Q: What does MEAM (force field) give for the (10-10) facet of CrNi5 intermetallic (P-62m) (film 7.4 angstroms in thickness)?
A: The surface formation energy is 1.94 J m⁻².

Q: What does r2SCAN give for the (110) facet of Ta2Nb2Ru intermetallic (I4/mmm) (film 9.0 angstroms in thickness)?
A: The surface formation energy is 2.59 J m⁻².

Q: What does WC give for the (101) facet of barium cobalt nitride BaCo2N2 (I4/mcm) (film 10.0 angstroms in thickness) (remark: doubtful: it includes the strain energy of another functional's geometry)?
A: The surface formation energy is 1.32 J m⁻².

Q: What does PBEsol give for the (110) surface of Mg2NbIr (F-43m) (9.0 Å film)?
A: The surface formation energy is 1.76 J m⁻².